Task: estimate the r2SCAN meta-GGA result for CaMnGe [P4/nmm, no. 129].
Answer: lattice vibrational free energy at 50 K 30 meV atom⁻¹, lattice vibrational free energy at 100 K 27 meV atom⁻¹, lattice vibrational free energy at 200 K 9 meV atom⁻¹, lattice vibrational free energy at 298 K -21 meV atom⁻¹, lattice vibrational free energy at 600 K -153 meV atom⁻¹ and lattice vibrational free energy at 1000 K -388 meV atom⁻¹

Q: What does r2SCAN+rVV10 give for CsNdS<sub>2</sub> [P6<sub>3</sub>/mmc, no. 194]?
A: The lattice vibrational free energy at 50 K is 26 meV atom⁻¹, the lattice vibrational free energy at 100 K is 21 meV atom⁻¹, the lattice vibrational free energy at 200 K is -2 meV atom⁻¹, the lattice vibrational free energy at 298 K is -37 meV atom⁻¹, the lattice vibrational free energy at 600 K is -185 meV atom⁻¹ and the lattice vibrational free energy at 1000 K is -442 meV atom⁻¹.